DFT results

According to PET-OMat-S (machine-learned potential), Pd$_{2}$AgGa (P4/mmm) has a softest optical mode frequency at q = 0 (negative if unstable) of 91.55 1/cm. According to r2SCAN+rVV10, a neutral sulfur vacancy (VS) in MgCdSTe (I2$_{1}$2$_{1}$2$_{1}$) (32-atom cell, μ$_{i}$ = μ$_{i}$(pure element)) has an energy of formation of 3.6 eV. At the PBEsol level, a (1 0 0)-oriented SrLaAgSe$_{3}$ surface (P2$_{1}$/m) (d$_{slab}$ = 22.9 Å) shows an ionization potential (IP) of 5.2 eV. At the HSE06 level, a (11-20)-oriented TiTaW surface (P3m1) (d$_{slab}$ = 6.8 Å) shows a calculated band gap of 0.0 eV. According to vdW-DF3-opt1, BeCdSn$_{2}$P$_{4}$ (I-4) has a ΔE$_{f}$ of -0.1 eV atom⁻¹. At the PBEsol level, NaMgCuF6 (P312) shows an elastic constant C$_{44}$ of 17.30 GPa, a maximum spin magnetic moment on a single atom of 1.120 μ_B, a VRH Poisson's ratio of 0.278, a longitudinal sound speed in the polycrystalline material of 4.620 km s⁻¹, a transverse acoustic velocity v$_{T}$ in polycrystalline form of 2.562 km s⁻¹ and an elastic Debye temperature θ$_{D}$ of 365.6 K. According to PBEsol, AgGa$_{7}$ (Fm-3m) has a length of lattice vector a of 8.227 Å. According to SevenNet-l3i5 (machine-learned potential), MgYNiCu (F-43m) has a longitudinal sound speed in the polycrystalline material of 4.395 km s⁻¹, a transverse acoustic velocity v$_{T}$ in polycrystalline form of 2.030 km s⁻¹ and an elastic Debye temperature θ$_{D}$ of 262.1 K.